hexagonal TbCuSi (space group P6$_3$/mmc)
functional: r²SCAN
states at the Fermi level per eV per atom of its element (Tb 5d): 0.75
states at the Fermi level per eV per atom of its element (Cu 3d): 0.076
states at the Fermi level per eV per atom of its element (Si 3p): 0.17